Computed values

GaPdY2 in #123, (110) facet, d_slab = 9.9 Å; r²SCAN (remark: doubtful); DOS near EF (about ±0.2 eV): 0.603 states/eV per atom